Calculated properties

According to HSE06-D3(BJ) on r2SCAN+rVV10 geometries, a bilayer of GaSe-type GaInS2 (S-In-Ga-S from the bottom) on PtSe2 in AbC CaaC stacking (atomic planes listed from the bottom, A/B/C for anions, layers strained to share one in-plane unit cell) (remark: not checked against measurements; sensitive to the layer spacing, which this method didn't relax) has an energy relative to AbC AbbA stacking of 130.96 meV per unit cell.